Computed values

| Formula | Symmetry | System | Theory | Result |
|---|---|---|---|---|
| FeIrPdGa | F-43m | - | HSE12s | density of states within about 0.2 eV of the Fermi level 0.469 states/eV per atom; spin polarisation near the Fermi level -35.24 %; largest spin moment on one atom 3.846 μB |
| Nb5W4 | I4/mmm | - | BEEF-vdW | density of states within about 0.2 eV of the Fermi level 0.795 states/eV per atom |
| Mg2Y3Sn | P-3m1 | -1.2% equibiaxial strain in (0001) | HSE06 | density of states within about 0.2 eV of the Fermi level 0.431 states/eV per atom |
| Cr3Sn | Pm-3n | - | WC | density of states within about 0.2 eV of the Fermi level 0.979 states/eV per atom |